DFT results

Q: What does DFT-LDA give for PtAu (Cmmm, No. 65)?
A: The formation energy is 0.06 eV per atom.

Q: What does HSE06 hybrid DFT give for a neutral missing Se atom (site 4 of 6) in Pt4SSe6Te (Cm, No. 8) (24 atoms per supercell, pure elements as reference) (remark: doubtful: it includes the strain energy of another functional's geometry)?
A: The formation energy is 1.75 eV.

Task: estimate the SevenNet-0 (machine-learned potential) result for CoAuAgSn2 (P3m1) (remark: doubtful: it relaxed to a cell whose proportions differ from the given one's by over 8%; without LO-TO splitting).
Answer: highest zone-center phonon frequency 165 cm⁻¹

Task: estimate the r2SCAN meta-GGA result for a (100)-oriented film of Au2Cu8Si (ca. 13 Å thick, in the ordered crystal's own setting, outermost Au sites occupied by Pt).
Answer: work function 4.85 eV

Q: What does r2SCAN meta-GGA give for Y3Sn7 (Cmmm)?
A: The density of states within about 0.4 eV of the Fermi level is 0.377 states/eV per atom.

Q: What does DFT-LDA give for a substitutional Cd impurity at the Ga site (site 2 of 2) in AgGa2Se4 (I-4, No. 82) (1 out of 10)?
A: The density of states within about 0.4 eV of the Fermi level is 0.629 states/eV per atom.

Q: What does N12-SX give for the (110) surface of Hf3ZrPd2 (P4mm, No. 99) (9.3 Å thick film)?
A: The calculated band gap is 0.00 eV.

Q: What does rVV10 give for a two-dimensional crystal of PdTaF6 (C2/m, No. 12) (layer count 1)?
A: The formation energy is -2.53 eV per atom.